Computed values

Compound & Space group & Case & Method & Result \\
\hline
TiPSe & Immm & - & r2SCAN & average DOS within approximately ±0.2 eV of the Fermi level 0.172 states/eV per atom \\
Zr2Pd3NiAl2 (11-20) & P3m1 & film thickness 4.2 Å & HSE06 & average DOS within approximately ±0.2 eV of the Fermi level 0.543 states/eV per atom \\
Fe2Pd8Sb (0 0 1) & C2/m & film thickness 11.8 Å & HSE06 & average DOS within approximately ±0.2 eV of the Fermi level 0.281 states/eV per atom; spin polarization near E_F -6.35 %; largest atomic spin magnetic moment 3.648 μB \\
Ni4Zn3Ge (1 0 0) & I4/mmm & film thickness 5.7 Å & PBEsol & average DOS within approximately ±0.2 eV of the Fermi level 0.568 states/eV per atom \\
MgV2Ir3 (1 1 0) & P4/mmm & film thickness 9.9 Å & HSE06 & average DOS within approximately ±0.2 eV of the Fermi level 0.596 states/eV per atom \\
Co2PdNi (11-20) & P-6m2 & film thickness 6.4 Å & r2SCAN & average DOS within approximately ±0.2 eV of the Fermi level 0.833 states/eV per atom; spin polarization near E_F -64.61 %; largest atomic spin magnetic moment 2.166 μB \\
RuIrNi2Al4 & R-3m & - & LDA & average DOS within approximately ±0.2 eV of the Fermi level 0.528 states/eV per atom \\
TiTaAlN (11-20) & P-6m2 & film thickness 4.5 Å & HSE06 & average DOS within approximately ±0.2 eV of the Fermi level 0.395 states/eV per atom \\
BaAg2Al (11-20) & R-3m & film thickness 11.4 Å & r2SCAN+D3(BJ) & average DOS within approximately ±0.2 eV of the Fermi level 0.726 states/eV per atom \\
YRuO4 (0 0 1) & P21/c & film thickness 7.2 Å & optB88-vdW & average DOS within approximately ±0.2 eV of the Fermi level 0.418 states/eV per atom \\
Cr2RhN (11-20) & R3m & film thickness 4.0 Å & r2SCAN & average DOS within approximately ±0.2 eV of the Fermi level 1.266 states/eV per atom \\
TaWC2 (11-20) & P-6m2 & film thickness 4.4 Å & r2SCAN+SOC & average DOS within approximately ±0.2 eV of the Fermi level 0.563 states/eV per atom \\
HfPdCu (1 1 0) & I4mm & film thickness 7.1 Å & HSE06 & average DOS within approximately ±0.2 eV of the Fermi level 0.520 states/eV per atom \\
HfFeP (1 0 0) & Pnma & film thickness 6.2 Å & PBEsol & average DOS within approximately ±0.2 eV of the Fermi level 0.851 states/eV per atom \\
Ti4PtZn (1 1 0) & P4/mmm & film thickness 8.8 Å & PBEsol & average DOS within approximately ±0.2 eV of the Fermi level 1.240 states/eV per atom \\
Pd3Te2 & - & (010) thin film, approximately 11 Å thick, with Se on the outermost Te sites & HSE03 & average DOS within approximately ±0.2 eV of the Fermi level 0.519 states/eV per atom \\